Task: estimate the HSE06 ΔSCF on r2SCAN+rVV10 geometries result for a surface O atom (bonded to Si, and to Cu of the adsorbate; 0.3 Å below the adsorbate-free surface's top heavy atom) beside the adsorbed product of the step O-Cu(hfac)* + N2H4 → O-Cu(NHNH2)* + Hhfac (earlier: Cu(hfac)2 binds at O-H and loses hfac as Hhfac) on (101)-oriented α-cristobalite SiO2 with a single-silanol surface concentration of 4.9 × 10¹⁴ cm⁻² (at a coverage of 0.61/nm²) (remark: its lab check passed, but had no case like this; the product may have lower forms).
Answer: O 1s binding energy (referenced to the vacuum level of the adsorbate-free surface, calibrated to one measured line) 536.38 eV and oxygen 1s core-electron binding energy shift (ΔCEBE) from the same level in the substrate -1.57 eV